Calculated properties

1. Au2In2SnBi(11-20) surface (R3m, rhombohedral), 9.3 Å thick film: HSE06 hybrid DFT calculated band gap 0.0 eV
2. InAuNiSn (C2/m, monoclinic): HSE06 hybrid DFT calculated band gap 0.0 eV